DFT results

We ran rev-vdW-DF2 on solid C12H36AsClN2Si4 (SMILES C[Si](C)(C)N([As](Cl)N([Si](C)(C)C)[Si](C)(C)C)[Si](C)(C)C) (molecular crystal, space group Pbca, Z = 8) and found that its shortest intermolecular C-H contact is 2.89 Å.